| crystal | system | theory | remark | energy of the final state relative to the initial state [eV] |
|---|---|---|---|---|
| a Si dangling bond (backed by two N and one O) near the interface of Si4O5N2 on Si(001) | 4.1 Å into the amorphous Si4O5N2 from interface 1, total charge 0, reaction: Si-H + H2O → Si-OH + H2 | r2SCAN+rVV10 | one path at one site in one model; an end point may not be fully relaxed; not checked against measurements | -1.91 |
| host O atom near the interface of a-SiO₂ on a-InGaZnO₄ (model 2) | 2.9 Å into the amorphous SiO2 from interface 1, total charge +1, reaction: O-H → H on another O, sought towards the channel's middle | HSE06 | one path at one site in one model; may include a change elsewhere in the stack; not checked against measurements | -2.21 |
| regular Al-O bond near the a-Al₂O₃/a-InGaZnO₄ interface | 0.1 Å into the amorphous InGaZnO4 from interface 1, total charge 0, reaction: Al-O + H2 → Al-H + H-O | HSE06 | one path at one site in one model; the bonds that change differ from those named; not checked against measurements | 1.58 |
| N DB with two Si back bonds near the Si₃N₄/Al₀.₂₅Ga₀.₇₅N interfaces on the polar faces | 5.5 Å into the amorphous Si3N4 from interface 1, the metal face, (0001), of Al0.25Ga0.75N against Si3N4, total charge 0, reaction: N• + H2 → N-H + H | HISS | one path at one site in one model; an end point may not be fully relaxed; the path dips below its end; not checked against measurements | -1.06 |
| trivalent Si center back-bonded to two Si atoms and one O atom near the Si(001)/Al₂O₃ interface | 0.6 Å into the Si from interface 1, the upper (001) face of Si against Al2O3, total charge 0, reaction: Si• + H2O → Si-OH + H | RPBE | one path at one site in one model; the released atom ends up bonded, not free; an end point may not be fully relaxed; the path dips below its start; not checked against measurements | -0.31 |
| V_O near the orthorhombic Hf₀.₅Zr₀.₅O₂(100)/amorphous SiO₂ interface | 1.8 Å into the orthorhombic Hf0.5Zr0.5O2 from interface 1, total charge 0, reaction: the O vacancy + H2 → 2 H on its cations | HISS | one path at one site in one model; an end point may not be fully relaxed; the path dips below its end; not checked against measurements | -1.21 |
| a regular Ga-O bond near the interface of amorphous HfO2 on amorphous InGa3Zn2O8 | 2.2 Å into the amorphous InGa3Zn2O8 from interface 1, total charge 0, reaction: Ga-O + HF → Ga-F + H-O | r2SCAN | one path at one site in one model; the bonds that change differ from those named; an end point may not be fully relaxed; the path dips below its start; the path dips below its end; the products have a lower arrangement; not checked against measurements | 0.20 |
| threefold-coordinated As with a dangling bond, bonded to one As, one Ga and one In, near the interface of Al₂O₃ on the As-terminated In₀.₅Ga₀.₅As(001) surface | 1.3 Å into the In0.5Ga0.5As from interface 1, the upper As-terminated (001) face of In0.5Ga0.5As against Al2O3, total charge 0, reaction: As• + H2O → As-OH + H | HSE06 | one path at one site in one model; the released atom ends up bonded, not free; an end point may not be fully relaxed; may include a change elsewhere in the stack; the path dips below its start; not checked against measurements | 1.24 |
| trivalent Ge center back-bonded to two Ge atoms and one O atom near the Ge(001)/GeO₂ interface | 0.9 Å into the Ge from interface 1, total charge 0, reaction: Ge-H + H2O → Ge-OH + H2 | HSE06 | one path at one site in one model; an end point may not be fully relaxed; the path dips below its start; the products have a lower arrangement; not checked against measurements | 0.41 |
| near-interface dangling-bond defect on a C atom bonded to three Si atoms, in SiO₂ on the polar (0001)/(000-1) surfaces of 4H-SiC | 0.8 Å into the 4H-SiC from interface 2, the C face, (000-1), of 4H-SiC against SiO2, total charge 0, reaction: C• + H2 → C-H + H | HSE06 | one path at one site in one model; the H2 is bound to the site; the released atom ends up bonded, not free; this method missed its lab check | -0.98 |
| regular O atom near the a-HfO₂/a-In₃GaZn₂O₈ interface | 1.6 Å into the amorphous In3GaZn2O8 from interface 2, total charge +1, reaction: O-H → H on another O, sought towards the channel's middle | r2SCAN | one path at one site in one model; the end is hardly a minimum; the reactants have a lower arrangement; the products have a lower arrangement; not checked against measurements | 0.32 |
| trivalent Si center back-bonded to two Si atoms and one O atom near the Si(001)/SiO₂ interface | 1.2 Å into the Si from interface 1, total charge 0, reaction: Si• + HCl → Si-Cl + H | LC-ωPBE | one path at one site in one model; the released atom ends up bonded, not free; an end point may not be fully relaxed; the path dips below its start; the path dips below its end; not checked against measurements | -0.78 |